Simulation summary

PET-OMAD-S (machine-learned potential) predicts that a neutral Pt vacancy defect (VPt) (site 2 of 3) in AlPt5 (P4/mmm) (in the aluminum-rich limit, using a cell of 54 atoms) has a formation energy of 1.12 eV. LDA gives a neutral Pd-on-Bi antisite defect (PdBi) in BiPd5Se (P4/mmm) (vs. pure elements, 28 atoms/cell) (remark: doubtful: it includes the strain energy of another functional's geometry) a formation energy of 1.47 eV.